formula & case & method & remark & segregation energy E$_{seg}$, referenced to the lowest-energy site in bulk Mo (negative means segregation is favorable) [eV] \\
\hline
interstitial C at a high-Σ asymmetric grain boundary in bcc Mo (Σ75, (3 $\bar{4}$ 0)/(2 $\bar{1}$1 10), 52.2°) & number 102 of 140 candidate sites, most stable first, ranked by a machine-learned force field, solute areal density 0.67 nm⁻² & r2SCAN & not checked against measurements & -0.40 \\